Task: estimate the r2SCAN result for orthorhombic MgFe₂AsN (Cmcm).
Answer: density 5.65 g/cm³, cohesive energy 4.04 eV/atom and states at Fermi level 0.082 per eV per atom

Task: estimate the DFT (HSE06) result for 3R-AgCrO₂ (start: HSE06).
Answer: band gap of the HSE06 run from which G0W0 starts 3.14 eV

Q: What does PBEsol+DMFT at 600 K with a fixed double counting, paramagnetic give for hexagonal Zr₂Mn₃P (P6₃/mmc) (double counting: fixed, kelvin: 600)?
A: The paramagnet's gap by DMFT is 0.0 eV, the mass enhancement by DMFT is 3.1, the electronic heat capacity coefficient γ by DMFT, per formula unit is 84.1 mJ/(mol K²), the paramagnet's largest lasting local moment along one axis by DMFT is 1.6 μB and the largest instantaneous local moment along one axis by DMFT is 2.53 μB.

Q: What does r2SCAN give for orthorhombic Rb₂Pt₃S₄ (Fmmm)?
A: The net moment is 0.00 μB/atom.

Task: estimate the r2SCAN+U result for monoclinic Co₃Al₃Cr₂O₁₂ (P2₁) (remark: the magnetic order is undecided).
Answer: net moment 0.00 μB/atom

Q: What does r2SCAN+rVV10 give for rhombohedral Ba₂Ca₂As₂Te (R3̄m)?
A: The density is 4.22 g/cm³, the energy above competing phases is 2 meV/atom and the cohesive energy is 4.11 eV/atom.

Q: What does G0W0 from r2SCAN give for BaBe(BF4)F3 (P21) (start: r²SCAN)?
A: The least direct gap by G0W0 from r2SCAN is 13.03 eV and the excess of the least direct gap over the band gap by G0W0 from r2SCAN is 0.15 eV.

Q: What does r2SCAN give for hexagonal Zr₅Cd (P6̄2m)?
A: The energy of formation is 0.00 eV/atom.

Task: estimate the r2SCAN result for hexagonal LaHgCd (P6/mmm).
Answer: energy of formation -0.50 eV/atom

Q: What does r2SCANh give for KNa(NO3)2 (R3m)?
A: The net moment is 0.00 μB/atom.

Task: estimate the r2SCAN result for rock-salt VN.
Answer: largest atomic moment 1.05 μB, magnetisation 0.00 T, size of the spin polarisation at Fermi level 0.0 % and lead of parallel spins over the best other order -141.1 meV per magnetic atom

Q: What does HSE06 give for tetragonal LiLuO₂ (I4₁/amd)?
A: The theoretical least direct gap is 6.03 eV.

Task: estimate the G0W0 from r2SCAN result for rhombohedral Ba₃V₂O₈ (R3̄m).
Answer: theoretical excess of the least direct gap over the band gap by G0W0, before the exciton 0.19 eV

Task: estimate the PBE result for tetragonal Ta₄WSiB₂ (I4/mcm).
Answer: volume 13.8 Å³/atom

Task: estimate the r2SCAN+U result for triclinic CrReO₄F₂ (P1).
Answer: energy of formation -2.24 eV/atom

Task: estimate the r2SCAN result for trigonal PbSnAs₂ (P3m1).
Answer: volume 30.1 Å³/atom

Task: estimate the r2SCAN result for orthorhombic ThOsIn (Pnma).
Answer: volume 22.5 Å³/atom

Q: What does r2SCAN+U give for CuGaCr4O8 (F-43m)?
A: The volume is 10.3 Å³/atom.

Task: estimate the r2SCAN+U result for tetragonal ZnMn₂O₄ (I4₁/a).
Answer: energy of formation -1.95 eV/atom
In experiments on ZnMn2O4 (hetaerolite, I41/amd), the formation enthalpy is -1337 kJ/mol (298.15 K).

Task: estimate the PBE result for hexagonal TbPdIn (P6̄2m).
Answer: volume 22.3 Å³/atom

Q: What does LDA give for ScNi2Al3 (P6/mmm) (compare: mixture)?
A: The volume in LDA is 14.20 Å³ per atom and the formation energy in LDA is -0.656 eV per atom.

Q: What does PBE give for rhombohedral KAlPCl₇ (R3)?
A: The theoretical band gap is 4.41 eV.

Q: What does r2SCAN+rVV10 give for Ba2SbBSe5 (C2)?
A: The density is 4.70 g/cm³, the energy above competing phases is 24 meV/atom and the cohesive energy is 4.24 eV/atom.

Q: What does r2SCAN give for tetragonal Tm₅CuTl₂ (I4/mcm)?
A: The volume is 25.6 Å³/atom.